Simulation summary

When the reaction NH3(g) → NH2* + H* (dissociative adsorption; NH2 goes to the Ge atom and H to the Sn atom) at the two atoms of one dimer (bare Ge and bare Sn) on clean Ge(001)-(2×1) surface (2.56 nm² surface cell) is calculated with transition-state theory on r2SCAN+rVV10 (remark: this method missed its lab check on barriers), the log10 of the rate of crossing the barrier in s⁻¹ (from the gas at 1 Torr, per free site, 300 °C) is -1.5, the log10 of the rate of crossing the barrier in s⁻¹ (from the gas at 1 Torr, per free site, 400 °C) is -1.0, the log10 of the rate of crossing the barrier in s⁻¹ (from the gas at 1 Torr, per free site, 500 °C) is -0.5, the log10 of the rate constant of crossing the barrier in s⁻¹ (from the adsorbed state, 300 °C) is -1.2, the log10 of the rate constant of crossing the barrier in s⁻¹ (from the adsorbed state, 400 °C) is 0.8 and the log10 of the rate constant of crossing the barrier in s⁻¹ (from the adsorbed state, 500 °C) is 2.4. When the reaction H2(g) + C2H5* → H* + C2H6(g) (exchange with a surface group; the molecule's H atom bonds to the surface group's C atom, and the rest of the molecule stays on the surface) at a surface Al atom on (0001) surface of AlN, hydrogen-terminated away from the reaction site (H coverage of 3/4 monolayer, adjacent Al-H group, surface supercell of 1.00 nm²) is calculated with transition-state theory on HSE06-D3(BJ)//r2SCAN+rVV10 (remark: not checked against measurements; a higher saddle may lie on the way), the log10 of the rate of crossing the barrier in s⁻¹ (from the gas at 1 Torr, per free site, 1100 °C) is 2.1, the log10 of the rate of crossing the barrier in s⁻¹ (from the gas at 1 Torr, per free site, 1350 °C) is 2.5 and the log10 of the rate of crossing the barrier in s⁻¹ (from the gas at 1 Torr, per free site, 1600 °C) is 2.7. We ran transition-state theory on RPBE//r2SCAN+rVV10 on the etch step (*O)3Si(OSi(CH3)3) + H2O(g) → (*O)3Si(OH) + Si(CH3)3(OH)(g) (H2O replacing OSi(CH3)3) on SiO2 (amorphous) with 2.1 × 10¹⁴ OSiMe3/cm² and 2.1 × 10¹⁴ OH/cm² (scission of the 1.59 Å bond at the Si with starting Si-O bonds of 1.59, 1.61, 1.65 and 1.65 Å, in-plane cell area 1.45 nm²) (remark: r2SCAN+rVV10 missed its lab check on barriers; one patch of a glass that a learned potential made; one site of one small amorphous model) and found that its log10 of the rate of crossing the barrier in s⁻¹ (from the gas at 1 Torr, per free site, 25 °C) is -20.1, its log10 of the rate of crossing the barrier in s⁻¹ (from the gas at 1 Torr, per free site, 250 °C) is -10.7 and its log10 of the rate of crossing the barrier in s⁻¹ (from the gas at 1 Torr, per free site, 600 °C) is -5.5. When the etch step (*Ge)3GeF + H2O(g) → (*Ge)3Ge(OH) + HF(g) (H2O replacing F) on Ge(111), with one F on each top Ge atom (1.25 nm² cell) is calculated with transition-state theory on RPBE//r2SCAN+rVV10 (remark: r2SCAN+rVV10 missed its lab check on barriers), the log10 of the rate of crossing the barrier in s⁻¹ (from the gas at 1 Torr, per free site, 25 °C) is -9.8, the log10 of the rate of crossing the barrier in s⁻¹ (from the gas at 1 Torr, per free site, 250 °C) is -4.8 and the log10 of the rate of crossing the barrier in s⁻¹ (from the gas at 1 Torr, per free site, 600 °C) is -2.0. When the reaction N-SiH2(SiH3)* + NH3 → N-SiH2(NH2)* + SiH4 (co-reactant's ligand exchange; following N-H* + Si3H8 → N-SiH2(SiH3)* + SiH4; the grafted Si is bonded to one NH of the surface) on β-Si3N4(0001) with 6.0 NH2 and 6.0 NH per nm² (1.50 nm² cell) is calculated with transition-state theory on RPBE//r2SCAN+rVV10 (remark: r2SCAN+rVV10 missed its lab check on barriers), the log10 of the rate of crossing the barrier in s⁻¹ (from the gas at 1 Torr, per free site, 100 °C) is -18.4, the log10 of the rate of crossing the barrier in s⁻¹ (from the gas at 1 Torr, per free site, 200 °C) is -14.4, the log10 of the rate of crossing the barrier in s⁻¹ (from the gas at 1 Torr, per free site, 300 °C) is -11.7 and the log10 of the rate of crossing the barrier in s⁻¹ (from the gas at 1 Torr, per free site, 400 °C) is -9.8. When the ligand transfer F* + BCl3 → Cl* + BFCl2, which hands Cl to a top Al atom (originally bonded to 5 F) on amorphous AlF3 (1.39 nm² cell) is calculated with transition-state theory on rev-vdW-DF2//r2SCAN+rVV10 (remark: r2SCAN+rVV10 missed its lab check on barriers; one site of one small amorphous model; the barrier may be largely the molecule's release from another site), the log10 of the rate of crossing the barrier in s⁻¹ (from the gas at 1 Torr, per free site, 150 °C) is 0.4, the log10 of the rate of crossing the barrier in s⁻¹ (from the gas at 1 Torr, per free site, 250 °C) is 0.5, the log10 of the rate of crossing the barrier in s⁻¹ (from the gas at 1 Torr, per free site, 350 °C) is 0.6, the log10 of the rate constant of crossing the barrier in s⁻¹ (from the adsorbed state, 150 °C) is 5.3, the log10 of the rate constant of crossing the barrier in s⁻¹ (from the adsorbed state, 250 °C) is 6.6 and the log10 of the rate constant of crossing the barrier in s⁻¹ (from the adsorbed state, 350 °C) is 7.4. When the etch step Br2(g) → Br (held as an anion, near the surface but with no covalent bond to it) + Br (on a further Si and its neighbour Si), with the surface's Si-Si parted (the first reaction of Br2 near the Si-Si chain bond of (*Si)(*SiH)2SiBr) on H-Si(110) surface with each top Si atom singly terminated (1.25 nm² surface cell) is calculated with transition-state theory on RPBE//r2SCAN+rVV10 (remark: r2SCAN+rVV10 missed its lab check on barriers; a lower path may exist; another bond may react more easily), the log10 of the rate of crossing the barrier in s⁻¹ (from the gas at 1 Torr, per free site, 25 °C) is -14.1, the log10 of the rate of crossing the barrier in s⁻¹ (from the gas at 1 Torr, per free site, 250 °C) is -7.1 and the log10 of the rate of crossing the barrier in s⁻¹ (from the gas at 1 Torr, per free site, 600 °C) is -3.3. We ran transition-state theory on ωB97M-V//r2SCAN+rVV10 on the reaction H2S(g) → SH* + H* (dissociative adsorption; SH goes to the In atom and H to the As atom) at two bonded surface atoms (bare In and bare As) on bare InAs(110) surface (1.57 nm² surface cell) (remark: r2SCAN+rVV10 missed its lab check on barriers) and found that its log10 of the rate of crossing the barrier in s⁻¹ (from the gas at 1 Torr, per free site, 400 °C) is -1.0, its log10 of the rate of crossing the barrier in s⁻¹ (from the gas at 1 Torr, per free site, 550 °C) is -0.3, its log10 of the rate of crossing the barrier in s⁻¹ (from the gas at 1 Torr, per free site, 700 °C) is 0.2, its log10 of the rate constant of crossing the barrier in s⁻¹ (from the adsorbed state, 400 °C) is 4.4, its log10 of the rate constant of crossing the barrier in s⁻¹ (from the adsorbed state, 550 °C) is 6.0 and its log10 of the rate constant of crossing the barrier in s⁻¹ (from the adsorbed state, 700 °C) is 7.0. We ran transition-state theory on rev-vdW-DF2//r2SCAN+rVV10 on the reaction GaCl(g) + NH2* → NH(GaHCl)* (insertion in a surface bond) at a surface In atom on otherwise H-covered InN(0001) (H on three top atoms in four, a neighbouring In bears H, 1.30 nm² cell) (remark: not checked against measurements; other bonds change too; the surface rearranged as it relaxed) and found that its log10 of the rate of crossing the barrier in s⁻¹ (from the gas at 1 Torr, per free site, 400 °C) is -6.0, its log10 of the rate of crossing the barrier in s⁻¹ (from the gas at 1 Torr, per free site, 550 °C) is -4.5 and its log10 of the rate of crossing the barrier in s⁻¹ (from the gas at 1 Torr, per free site, 700 °C) is -3.3.